DFT results

alpha-Al2O3 (space group R-3c), Si on Al's site next to Zn on Al's site, charge +1, spin 1/2, about C1 symmetry, nucleus: Al with 6 O at 1.85 to 1.97 Å, 1.86 Å from the atom with the most spin by PBEsol on HSE06 geometries => quadrupole coupling constant CQ(²⁷Al) 2.99 MHz, net unpaired spin inside the atomic Voronoi polyhedron -0.002 electrons
gas-phase ligand exchange NiH(tmeda)Cl + BH3 → NiH2(tmeda) + BH2Cl, tmeda: tetramethylethylenediamine by PBE0-D3(BJ)//ωB97X-D3(BJ) (remark: not checked against measurements; a ground state's spin is unsure) => ΔH of reaction at 298 K 50.0 kJ/mol
one F atom on free-standing graphene with a single C vacancy whose 3 rim atoms are replaced by N, translocation transition state by r2SCAN+rVV10 => ω_max of the guest (harmonic, fixed sheet) 853 1/cm, harmonic frequency of the adsorbate's 2nd highest mode (frozen substrate) 354 1/cm, partial-Hessian harmonic wavenumber of the guest, 3rd highest mode, imaginary reported as negative -232 1/cm
dimerized Ge(100)-(2×1) with one terminal Ge-Br bond per dimer atom, etch step (*Ge)2(*GeBr)GeBr + H2O(g) + H2O(g) → (*Ge)2(*GeBr)Ge(OH) + HBr(g) + H2O(g) (H2O replacing Br, with a second H2O as the proton's relay), 1.28 nm² surface cell by r2SCAN+rVV10 => vibrational zero-point term in the energy of co-adsorption of both unreacted molecules 0.14 eV, ZPE contribution to the overall reaction energy (reactants and products both separated) -0.08 eV
(101)-oriented alpha-cristobalite SiO₂ with 4.9 Q3 Si-OH surface sites per nm², gain peak (mostly the umbrella of CH3 bonded to Si) in the infrared difference spectrum (after less before, reacting groups only, field normal to the surface, 20 cm-1 line width) of the step O-H* + SiMe3(OEt) → O-SiMe2(OEt)* + CH4, cell area 1.6 nm² by r2SCAN+rVV10 (remark: not checked against measurements; the product may have lower forms) => increase in infrared intensity per cell (equivalent single line of the same height) 38 km/mol
elementary step Mo(NH)(PF₃)₄* → Mo(PF₃)₄* + NH* on the Mo/N termination of β-Mo₂N(001) by optB88-vdW//rev-vdW-DF2 (remark: this method puts whole depositions too far uphill; a bond is so stretched that an adsorbate may be little more than its pieces) => reaction energy with each species adsorbed separately -0.29 eV
Mo (space group Im-3m), cleavage through a sheet of Ta on Mo sites in the (100) plane, 2.52 Ta per nm² or 1 per 4 primitive cells of the plane, neutral cell, cut between atomic planes 1.58 Å apart by RPBE on rescaled r2SCAN geometries (remark: not checked against measurements; may be of another magnetic state) => change in rigid work of separation per Ta atom relative to the pure crystal 0.17 eV, maximum traction under rigid separation (estimated at the r2SCAN peak-traction opening) 37.5 GPa, relative shift of the maximum traction from the pure-crystal value, estimated at the opening of maximum traction in r2SCAN 1.0 %
wurtzite AlN (space group P6₃mc), Hf at the Al position next to Ga at the Al position (Hf_Al–Ga_Al), defect charge of +1 by r2SCAN meta-GGA => atoms-in-molecules (AIM) charge of one nitrogen atom 1.2 Å from the defect's center -2.02 e, atoms-in-molecules (AIM) charge of one nitrogen atom 2.1 Å from the defect's center -2.19 e, mean QTAIM charge q(N) of 2 atoms 2.5 Å from the centre of the defect -2.21 e, mean QTAIM charge q(N) of 2 atoms 3.1 Å from the centre of the defect -2.19 e, atoms-in-molecules (AIM) charge of one nitrogen atom 3.4 Å from the defect's center -2.20 e, mean QTAIM charge q(Al) of 2 atoms 3.9 Å from the centre of the defect 2.42 e
clean monoclinic HfO₂(-111) surface, gain peak (mostly the symmetric C-H stretch of CH3 bonded to N; the higher in wavenumber of 2 such) in the infrared difference spectrum (after less before, reacting groups only, field normal to the surface, 20 cm-1 line width) of the step SiMe2(NMe2)2 → SiMe2(NMe2)* + NMe2*, cell area 1.3 nm² by r2SCAN+rVV10 (remark: not checked against measurements; the product may have lower forms) => increase in infrared intensity per cell (equivalent single line of the same height) 28 km/mol
bare Pt(111) substrate, ordered monolayer of the carboxylic acid C7H6O2 (R-COOH → RCOO* + ½ H2, R = phenyl), grafting density 4.28 molecules/nm², 2 per simulation cell by r2SCAN+rVV10 on rev-vdW-DF2 geometries (remark: this kind of calculation missed its lab check; such changes were mostly too negative) => work function shift relative to the uncoated surface -2.25 eV
NbB₂ (space group P6/mmm), Ge at the Nb position (Ge_Nb) by PBEsol on r2SCAN geometries (remark: not checked against measurements) => heat of solution of germanium (references: bulk Ge and bulk Nb) 5.07 eV
adsorbate-free Ru(0001), gain peak (mostly the antisymmetric C-H stretch of CH3 bonded to N; the lower in wavenumber of 2 such) in the infrared difference spectrum (after less before, reacting groups only, field normal to the surface, 20 cm-1 line width) of the step Hf(NMe2)4 → Hf(NMe2)3* + NMe2*, cell area 1.0 nm² by r2SCAN+rVV10 (remark: not checked against measurements; the product may have lower forms) => increase in infrared intensity per cell (equivalent single line of the same height) 37 km/mol
InAl3P4 (space group P-43m), Pd on Al's site, an ordered alloy, with the pure elements as reservoirs by r2SCAN with HSE06 band edges (remark: not checked against measurements) => formation energy ΔEf with the Fermi level at the center of the bandgap 2.68 eV, defect charge state q (EF at midgap) -1 e
Al_Ga+F near the a-SiO₂/a-InGaZnO₄ interface (model 2), 6.4 Å deep in a-InGaZnO₄, measured from interface 1 by HSE06 hybrid DFT (remark: one site in one model; the passivant doesn't stay bonded at the defect; includes a wider rearrangement of the stack; involves a charge at which the stack's own anions bond to each other; this method missed its lab check) => Et − Ev (+2/-1), a-InGaZnO₄ 1.36 eV
zircon-type HfSiO₄, H at an interstitial site next to F at the O position (Hᵢ–F_O), charge -1, spin 1/2, about C1 symmetry, nucleus: O with 1 Si at 1.61 Å and 2 Hf at 2.20 Å, 2.2 Å from the atom with the most spin by r2SCAN on HSE06 geometries (remark: this charge is never the stable one; in a test radical the isotropic part was over 25% off the all-electron value) => Fermi contact hyperfine coupling a_iso of ¹⁷O -3.22 MHz, axial component of the ¹⁷O hyperfine tensor, (A∥ − A_iso)/2 -1.58 MHz
BiSbTe₃ (space group P2/m), Pb at the Sb position (Pb_Sb), alloy with ordered site occupancies, growth conditions best suited to forming the defect, μ_Pb − μ_Pb(elemental) = -0.97 eV, μ_Sb − μ_Sb(elemental) = -0.33 eV by r2SCAN+rVV10 with HSE06 band edges (remark: an unsure finite-size correction; not checked against measurements) => charge-state -1 formation energy (EF at the VB maximum) 0.28 eV, formation energy ΔEf with the Fermi level at the center of the bandgap -0.02 eV
MgO (space group Fm-3m), Na at the Mg position next to Na at the Mg position (Na_Mg–Na_Mg), charge state -1, total spin 1/2, approximate point group C2v by r2SCAN on HSE06 geometries (remark: HSE06, which gave the structure, may spread the hole too far) => integrated spin density summed over all Mg sites -0.02 electrons, integrated spin density summed over all Na sites 0.00 electrons, integrated spin density summed over all O sites 1.02 electrons
adsorbate-free Al(111), C atom (bonded to 3 H and N; C-N 1.47 Å; one of 4 alike) of intact adsorbed Sn(NMe2)4, adsorbed at an areal density of 0.91/nm² by r2SCAN ΔSCF on r2SCAN+rVV10 geometries (remark: its lab check passed, but had no case like this; partly dissociated, with a bond stretched by over 18%; at best metastable, as a reacted form is lower) => EB(C 1s) (EF = 0, calibrated to one experimental line) 285.38 eV
beta-Si3N4 (space group P63/m), interstitial Fe, neutral, 2 unpaired electrons by PBEsol (partly with r2SCAN force constants) + T-matrix (remark: not checked against measurements; leaves out scattering by the defect's spin or reorientation; this method makes the pure crystal's conductivity far too high; rough, as an atom is too loosely held to be harmonic) => lowest frequency of resonant phonon scattering, identified from phase shifts, sharp or broad 1.4 THz
otherwise clean 2×2 reconstruction of the GaAs(111)A face, reaction AsH2C(CH3)3(g) + Cl* → AsHC(CH3)3* + HCl(g) (exchange with a surface group; the molecule's H atom bonds to the surface group's Cl atom, and the rest of the molecule stays on the surface) at a surface Ga atom, next to an H-covered As atom, in-plane cell area 1.66 nm² by rev-vdW-DF2//r2SCAN+rVV10 (remark: not checked against measurements) => ΔE_ads before reaction (negative if bound) -0.83 eV, reaction energy with both reactants and products at infinite separation 0.78 eV, reaction energy from separated reactants to adsorbed products, before desorption 0.57 eV, product desorption energy 0.21 eV
hexagonal GaN, Os at the Ga position (Os_Ga), charge +3, spin 1, about C3v symmetry, nucleus: N with 1 Os at 1.88 Å and 3 Ga at 2.08 Å, 1.88 Å from the atom with the most spin by r2SCAN on HSE06 geometries (remark: in a test radical the isotropic part was over 25% off the all-electron value) => ¹⁴N Fermi contact hyperfine constant 4.66 MHz, axial part b of the ¹⁴N hyperfine interaction (A∥ = a_iso + 2b) -2.36 MHz
amorphous Ga-Zn oxide (Ga:Zn = 5:1), O atom (bonded to 2 Ga and 1 Zn; 2.74 Å from the defect) at interstitial H (charge +1; as a hydroxyl; nearest metals Ga at 2.4 Å, Ga at 2.4 Å, Ga at 2.4 Å, Ga at 2.5 Å and Ga at 2.9 Å) by r2SCAN meta-GGA (remark: such values missed their lab check; a learned potential made the glass) => ¹⁷O quadrupole coupling C_Q (eQV_zz/h) 3.71 MHz, EFG asymmetry parameter η 0.84
non-crystalline Ga-Zn oxide of metal composition Ga:Zn = 1:1, Zn atom (bonded to 6 O; 3.82 Å from the defect) at an O vacancy holding one H (charge +1; as H on metal; the missing O was bonded to 2 Ga and 2 Zn; nearest metals Ga at 1.8 Å, Ga at 2.1 Å, Zn at 2.4 Å, Zn at 2.4 Å and Zn at 3.5 Å) by HSE06 on r2SCAN geometries (remark: such values missed their lab check; a learned potential made the glass) => zinc-67 quadrupolar coupling C_Q 15.2 MHz
beta-Ga₂O₃, vacancy on the O sublattice next to Al at the Ga position (V_O–Al_Ga), O site with 3 Ga neighbours at a mean 1.91 Å and Ga site with 6 O neighbours at a mean 2.00 Å, magnetic moment 1 μ_B at q = +1 and 0 μ_B at q = 0, metastable configuration at q = 0 by DD-r2SCAN (remark: one charge is never the lowest (negative U); the pair isn't bound at some charges) => configuration coordinate displacement ΔQ for the +1/0 transition 6.14 amu^½ Å, ΔR_max between charge states +1 and 0 0.64 angstrom